Simulation summary

C (space group Fd-3m), Mg on C's site next to interstitial H, net spin 2 μB at charge +1 and 1 μB at charge 0 / HISS / mass-weighted displacement ΔQ between charge states +1 and 0 0.66 amu^½ Å / largest single-atom relaxation between charge states +1 and 0 0.20 Å
gas-phase metathesis reaction between Sb(N(CH$_{3}$)$_{2}$)3 and SiH$_{2}$Cl$_{2}$ yielding Sb(N(CH$_{3}$)$_{2}$)2Cl plus SiH$_{2}$ClN(CH$_{3}$)$_{2}$ / transition-state theory with Eckart tunneling on ωB97M-V//ωB97X-D3(BJ) (remark: not checked against measurements; part of the path wasn't followed, so the barrier may be higher; a lower saddle may exist; overstated, as the saddle lies below the reactants) / decadic logarithm of the fraction of reactive collisions in the infinite-pressure limit at 100 °C -8.6 / decadic logarithm of the fraction of reactive collisions in the infinite-pressure limit at 200 °C -8.3 / decadic logarithm of the fraction of reactive collisions in the infinite-pressure limit at 300 °C -8.0 / decadic logarithm of the fraction of reactive collisions in the infinite-pressure limit at 400 °C -7.8
gaseous TaH2(NH2)Cp2 / ωB97X-D3(BJ) / net dipole moment 2.02 D
tetragonal TiBaO$_{3}$, titanium-site iridium (Ir$_{Ti}$) / DD-RSH-CAM (remark: the perfect host is probably unstable at 0 K; a charge may not be stable) / free-to-bound emission linewidth at 300 K (electron capture in charge state 0) 0.69 eV
H/Si(110) (H-capped everywhere but the reacting site), band of the rock of GeH3 bonded to Ge (2 modes per cell) at the reacting site after the step GeH4(g) → GeH3* + H* (at two bonded surface atoms (bare Ge and bare Ge)), in-plane cell area of 1.3 nm² / r2SCAN+rVV10 (remark: not checked against measurements; the product may have lower forms) / infrared band strength per cell for out-of-plane polarisation 1.4 km/mol
Si dangling bond with C, C, N back bonds plus an extra Br, near the interface of nitrided SiO$_{2}$ and 4H-SiC(11$\bar{2}$0), interface 2, 0.7 Å inside the 4H-SiC / r²SCAN (remark: one site in one model; shallow levels aren't counted; a lower structure may be missing) / stable charge state across the 4H-SiC band gap 0.00 e
amorphous In-Ga-Zn-O (In:Ga:Zn = 3:1:1), In atom (bonded to 6 O; 3.97 Å from the defect) at an O vacancy (charge 0; the missing O was bonded to 1 In and 2 Ga; nearest metals In at 1.5 Å, Ga at 1.6 Å, Ga at 2.4 Å, Zn at 2.7 Å and In at 3.4 Å) / LAK on r2SCAN geometries (remark: such values missed their lab check, which had only other elements; a learned potential made the glass) / ¹¹⁵In quadrupolar coupling constant C_Q 98 MHz
transfer of one hydrogen atom from SiH$_{3}$CH$_{3}$* to the surface, leaving SiH$_{2}$CH$_{3}$*, on NiSi(111) (Ni/Si-terminated, 2.6 preadsorbed PF$_{3}$/nm²), in-plane cell area 1.16 nm² / r2SCAN+rVV10//rev-vdW-DF2 (remark: the same calculation in rev-vdW-DF2 missed its lab check on clean surfaces' barriers; the layer rearranges into a higher form than its reference, and a lower one may exist) / transition-state energy relative to the separately adsorbed products 1.56 eV
gaseous InClI, name: chloroiodoindium / G0W0@ωB97X-D3(BJ)//ωB97X-D3(BJ) (remark: not checked against measurements) / ionization energy of occupied level 7, counted from the highest, degenerate levels grouped 14.3 eV / ionization energy of occupied level 8, counted from the highest, degenerate levels grouped 21.0 eV / ionization energy of occupied level 9, counted from the highest, degenerate levels grouped 24.0 eV / ionization energy of occupied level 10, counted from the highest, degenerate levels grouped 25.7 eV / ionization energy of occupied level 11, counted from the highest, degenerate levels grouped 25.8 eV
monoclinic HfO$_{2}$ (space group P2$_{1}$/c, no. 14), defect pair of hafnium-site tungsten and oxygen-site carbon (W$_{Hf}$–C$_{O}$), charge -2, spin 1, on the O site with 4 Hf at a mean 2.20 Å, about C1 symmetry, nucleus: W with 1 C at 2.04 Å and 6 O at 2.07 to 2.23 Å, part of the defect and with the most spin / r2SCAN on HSE06 geometries / Voronoi atomic spin population ρ 1.336 electrons
a-InGaO (In:Ga = 3:1), O atom (bonded to 3 In and 1 Ga; 3.44 Å from the defect) at interstitial H (charge -1; as H on metal; nearest metals Ga at 1.7 Å, In at 2.0 Å, Ga at 2.6 Å, In at 3.6 Å and Ga at 3.7 Å) / r²SCAN (remark: such values missed their lab check; a learned potential made the glass; usually not the lowest form at this charge) / electric quadrupole coupling constant C_Q of the O-17 nucleus 2.65 MHz / electric-field-gradient (EFG) asymmetry η 0.18
an intermediate of the gas-phase insertion AlCl3 + GeH2 → Al(GeH2Cl)Cl2, singlet, with both the old and the new bonds / PBE0-D3(BJ)//ωB97X-D3(BJ) (remark: not checked against measurements) / enthalpy change from the free reactants at 298 K -134.4 kJ mol⁻¹